Computed values

Calculations on CaBi4O9 in P2/c with r2SCAN (remark: without LO-TO splitting) yield a top zone-centre optical mode of 625 cm^-1.
Calculations on Ca2Sn3O8 in #186 with r2SCAN (remark: signs depend on the cell's orientation) yield a piezoelectric constant d15 of 5.6 pC/N, a piezoelectric constant d31 of 2.9 pC/N and a piezoelectric constant d33 of -6.7 pC/N.